Simulation summary

bixbyite In2O3, interstitial vanadium diffusion, path: the lowest for long-range travel, charge +3 by r²SCAN (remark: the supercell may bias an open shell's anisotropy; not checked against measurements) -> lowest principal value of the elastic dipole difference, saddle point minus orientation-averaged ground state (positive = expansive) -3.7 eV, ΔP_2 (ΔP_1 ≤ ΔP_2 ≤ ΔP_3), principal values of the saddle-point elastic dipole minus the orientation-averaged ground-state dipole, positive = expansive 9.4 eV, maximum eigenvalue of the elastic dipole difference P_saddle − ⟨P_gs⟩, with ⟨ ⟩ the average over orientations (positive = expansive) 15.1 eV
wurtzite BeO [P63mc], In migration by the interstitial mechanism, path: the lowest for long-range travel, charge +1 by HSE06 (remark: a rival form or path lies close; not checked against measurements) -> lowest principal value of the elastic dipole difference, saddle point minus orientation-averaged ground state (positive = expansive) -3.0 eV, ΔP_2 (ΔP_1 ≤ ΔP_2 ≤ ΔP_3), principal values of the saddle-point elastic dipole minus the orientation-averaged ground-state dipole, positive = expansive 2.2 eV, maximum eigenvalue of the elastic dipole difference P_saddle − ⟨P_gs⟩, with ⟨ ⟩ the average over orientations (positive = expansive) 18.1 eV
MgO, interstitial Pd diffusion, path: the lowest for long-range travel, charge 0 by r²SCAN (remark: not checked against measurements) -> lowest principal value of the elastic dipole difference, saddle point minus orientation-averaged ground state (positive = expansive) -3.4 eV, ΔP_2 (ΔP_1 ≤ ΔP_2 ≤ ΔP_3), principal values of the saddle-point elastic dipole minus the orientation-averaged ground-state dipole, positive = expansive 0.3 eV, maximum eigenvalue of the elastic dipole difference P_saddle − ⟨P_gs⟩, with ⟨ ⟩ the average over orientations (positive = expansive) 4.7 eV
cubic Ta [#229], vacancy-mediated vanadium diffusion on the Ta sublattice, path: the lowest for long-range travel by r²SCAN (remark: a rival form or path lies close; the same calculation in PBEsol missed its lab check) -> lowest principal value of the elastic dipole difference, saddle point minus orientation-averaged ground state (positive = expansive) 0.9 eV, ΔP_2 (ΔP_1 ≤ ΔP_2 ≤ ΔP_3), principal values of the saddle-point elastic dipole minus the orientation-averaged ground-state dipole, positive = expansive 3.0 eV, maximum eigenvalue of the elastic dipole difference P_saddle − ⟨P_gs⟩, with ⟨ ⟩ the average over orientations (positive = expansive) 3.0 eV
HfSiO4 [I41/amd], Br migration by the interstitial mechanism, path: the lowest for long-range travel along one line, charge +1 by HSE06 (remark: a rival form or path lies close; not checked against measurements) -> lowest principal value of the elastic dipole difference, saddle point minus orientation-averaged ground state (positive = expansive) -7.1 eV, ΔP_2 (ΔP_1 ≤ ΔP_2 ≤ ΔP_3), principal values of the saddle-point elastic dipole minus the orientation-averaged ground-state dipole, positive = expansive 0.0 eV, maximum eigenvalue of the elastic dipole difference P_saddle − ⟨P_gs⟩, with ⟨ ⟩ the average over orientations (positive = expansive) 20.5 eV
zinc-blende GaAs [F-43m], He migration by the interstitial mechanism, path: the lowest for long-range travel, charge 0 by HSE06 (remark: the same calculation in r2SCAN missed its lab check) -> lowest principal value of the elastic dipole difference, saddle point minus orientation-averaged ground state (positive = expansive) -1.9 eV, ΔP_2 (ΔP_1 ≤ ΔP_2 ≤ ΔP_3), principal values of the saddle-point elastic dipole minus the orientation-averaged ground-state dipole, positive = expansive 2.9 eV, maximum eigenvalue of the elastic dipole difference P_saddle − ⟨P_gs⟩, with ⟨ ⟩ the average over orientations (positive = expansive) 2.9 eV
cubic Sc2O3 [Ia-3], Ge migration by the interstitial mechanism, path: the lowest for long-range travel, charge +4 by PBEsol (remark: not checked against measurements) -> lowest principal value of the elastic dipole difference, saddle point minus orientation-averaged ground state (positive = expansive) -6.6 eV, ΔP_2 (ΔP_1 ≤ ΔP_2 ≤ ΔP_3), principal values of the saddle-point elastic dipole minus the orientation-averaged ground-state dipole, positive = expansive 6.9 eV, maximum eigenvalue of the elastic dipole difference P_saddle − ⟨P_gs⟩, with ⟨ ⟩ the average over orientations (positive = expansive) 19.2 eV
3C-SiC [F-43m], Zr migration by the interstitial mechanism, path: the lowest for long-range travel, charge +2 by HSE06 (remark: a change of spin could lower the barrier; a rival form or path lies close; not checked against measurements) -> lowest principal value of the elastic dipole difference, saddle point minus orientation-averaged ground state (positive = expansive) -3.6 eV, ΔP_2 (ΔP_1 ≤ ΔP_2 ≤ ΔP_3), principal values of the saddle-point elastic dipole minus the orientation-averaged ground-state dipole, positive = expansive 0.9 eV, maximum eigenvalue of the elastic dipole difference P_saddle − ⟨P_gs⟩, with ⟨ ⟩ the average over orientations (positive = expansive) 13.7 eV
θ-Al2O3 [#12], interstitial Pd diffusion, path: the lowest for long-range travel along one line, charge 0 by HSE06 (remark: not checked against measurements) -> lowest principal value of the elastic dipole difference, saddle point minus orientation-averaged ground state (positive = expansive) -2.9 eV, ΔP_2 (ΔP_1 ≤ ΔP_2 ≤ ΔP_3), principal values of the saddle-point elastic dipole minus the orientation-averaged ground-state dipole, positive = expansive -1.7 eV, maximum eigenvalue of the elastic dipole difference P_saddle − ⟨P_gs⟩, with ⟨ ⟩ the average over orientations (positive = expansive) -0.5 eV
AlAs, interstitial Ti diffusion, path: the lowest for long-range travel, charge +1 by HSE06 (remark: not checked against measurements) -> lowest principal value of the elastic dipole difference, saddle point minus orientation-averaged ground state (positive = expansive) 2.7 eV, ΔP_2 (ΔP_1 ≤ ΔP_2 ≤ ΔP_3), principal values of the saddle-point elastic dipole minus the orientation-averaged ground-state dipole, positive = expansive 7.2 eV, maximum eigenvalue of the elastic dipole difference P_saddle − ⟨P_gs⟩, with ⟨ ⟩ the average over orientations (positive = expansive) 7.2 eV
zinc-blende ZnS [F-43m], Cu migration by the vacancy mechanism, path: the lowest for long-range travel, on Zn's site, paired with a vacancy of Zn, charge -2 by PBEsol (remark: not checked against measurements) -> lowest principal value of the elastic dipole difference, saddle point minus orientation-averaged ground state (positive = expansive) -7.2 eV, ΔP_2 (ΔP_1 ≤ ΔP_2 ≤ ΔP_3), principal values of the saddle-point elastic dipole minus the orientation-averaged ground-state dipole, positive = expansive -1.4 eV, maximum eigenvalue of the elastic dipole difference P_saddle − ⟨P_gs⟩, with ⟨ ⟩ the average over orientations (positive = expansive) 2.1 eV
cubic Y2O3 [Ia-3], Ru migration by the interstitial mechanism, path: the lowest for long-range travel, charge +1 by r²SCAN (remark: a change of spin could lower the barrier; the supercell may bias an open shell's anisotropy; not checked against measurements) -> lowest principal value of the elastic dipole difference, saddle point minus orientation-averaged ground state (positive = expansive) -4.8 eV, ΔP_2 (ΔP_1 ≤ ΔP_2 ≤ ΔP_3), principal values of the saddle-point elastic dipole minus the orientation-averaged ground-state dipole, positive = expansive 7.9 eV, maximum eigenvalue of the elastic dipole difference P_saddle − ⟨P_gs⟩, with ⟨ ⟩ the average over orientations (positive = expansive) 9.7 eV
InP, interstitial Sb diffusion, path: the lowest for long-range travel, charge +1 by PBEsol (remark: a rival form or path lies close; the same calculation in r2SCAN missed its lab check) -> lowest principal value of the elastic dipole difference, saddle point minus orientation-averaged ground state (positive = expansive) -6.9 eV, ΔP_2 (ΔP_1 ≤ ΔP_2 ≤ ΔP_3), principal values of the saddle-point elastic dipole minus the orientation-averaged ground-state dipole, positive = expansive -2.8 eV, maximum eigenvalue of the elastic dipole difference P_saddle − ⟨P_gs⟩, with ⟨ ⟩ the average over orientations (positive = expansive) 4.7 eV
CuAu-I ordered InGaAs2 [P-4m2], V migration by the interstitial mechanism, an ordered alloy, path: the lowest for long-range travel within one plane, charge +2 by r²SCAN (remark: an unconfirmed saddle; not checked against measurements) -> lowest principal value of the elastic dipole difference, saddle point minus orientation-averaged ground state (positive = expansive) 4.0 eV, ΔP_2 (ΔP_1 ≤ ΔP_2 ≤ ΔP_3), principal values of the saddle-point elastic dipole minus the orientation-averaged ground-state dipole, positive = expansive 4.9 eV, maximum eigenvalue of the elastic dipole difference P_saddle − ⟨P_gs⟩, with ⟨ ⟩ the average over orientations (positive = expansive) 6.5 eV
CaF2 [Fm-3m], Sn migration by the vacancy mechanism, path: the lowest for long-range travel, on Ca's site, paired with a vacancy of Ca, charge 0 by r²SCAN (remark: a rival form or path lies close; not checked against measurements) -> lowest principal value of the elastic dipole difference, saddle point minus orientation-averaged ground state (positive = expansive) 0.7 eV, ΔP_2 (ΔP_1 ≤ ΔP_2 ≤ ΔP_3), principal values of the saddle-point elastic dipole minus the orientation-averaged ground-state dipole, positive = expansive 9.9 eV, maximum eigenvalue of the elastic dipole difference P_saddle − ⟨P_gs⟩, with ⟨ ⟩ the average over orientations (positive = expansive) 16.7 eV
zinc blende BAs, interstitial Ta diffusion, path: the lowest for long-range travel, charge +1 by PBEsol (remark: not checked against measurements) -> lowest principal value of the elastic dipole difference, saddle point minus orientation-averaged ground state (positive = expansive) -9.4 eV, ΔP_2 (ΔP_1 ≤ ΔP_2 ≤ ΔP_3), principal values of the saddle-point elastic dipole minus the orientation-averaged ground-state dipole, positive = expansive -0.4 eV, maximum eigenvalue of the elastic dipole difference P_saddle − ⟨P_gs⟩, with ⟨ ⟩ the average over orientations (positive = expansive) 15.8 eV
rhombohedral perovskite LaAlO3, interstitial Ge diffusion, path: the lowest for long-range travel, charge 0 by PBEsol (remark: rough, as the host's stress is far from linear; depends on the cell's size; a rival form or path lies close; not checked against measurements) -> lowest principal value of the elastic dipole difference, saddle point minus orientation-averaged ground state (positive = expansive) 4.9 eV, ΔP_2 (ΔP_1 ≤ ΔP_2 ≤ ΔP_3), principal values of the saddle-point elastic dipole minus the orientation-averaged ground-state dipole, positive = expansive 10.7 eV, maximum eigenvalue of the elastic dipole difference P_saddle − ⟨P_gs⟩, with ⟨ ⟩ the average over orientations (positive = expansive) 32.0 eV
hexagonal La2O3, interstitial Pt diffusion, path: the lowest for long-range travel within one plane, charge 0 by HSE06 (remark: a rival form or path lies close; not checked against measurements) -> lowest principal value of the elastic dipole difference, saddle point minus orientation-averaged ground state (positive = expansive) -6.4 eV, ΔP_2 (ΔP_1 ≤ ΔP_2 ≤ ΔP_3), principal values of the saddle-point elastic dipole minus the orientation-averaged ground-state dipole, positive = expansive -2.2 eV, maximum eigenvalue of the elastic dipole difference P_saddle − ⟨P_gs⟩, with ⟨ ⟩ the average over orientations (positive = expansive) 0.8 eV
monoclinic ZrO2, interstitial Fe diffusion, path: the lowest for long-range travel along one line, charge +3 by r²SCAN (remark: a change of spin could lower the barrier; a rival form or path lies close; the supercell may bias an open shell's anisotropy; not checked against measurements) -> lowest principal value of the elastic dipole difference, saddle point minus orientation-averaged ground state (positive = expansive) 0.4 eV, ΔP_2 (ΔP_1 ≤ ΔP_2 ≤ ΔP_3), principal values of the saddle-point elastic dipole minus the orientation-averaged ground-state dipole, positive = expansive 7.5 eV, maximum eigenvalue of the elastic dipole difference P_saddle − ⟨P_gs⟩, with ⟨ ⟩ the average over orientations (positive = expansive) 19.4 eV
cubic C [#227], migration of the S_C–V_C pair, path: the lowest for long-range travel, charge 0 by HSE06 (remark: the same calculation in r2SCAN missed its lab check) -> lowest principal value of the elastic dipole difference, saddle point minus orientation-averaged ground state (positive = expansive) -24.9 eV, ΔP_2 (ΔP_1 ≤ ΔP_2 ≤ ΔP_3), principal values of the saddle-point elastic dipole minus the orientation-averaged ground-state dipole, positive = expansive 26.2 eV, maximum eigenvalue of the elastic dipole difference P_saddle − ⟨P_gs⟩, with ⟨ ⟩ the average over orientations (positive = expansive) 40.6 eV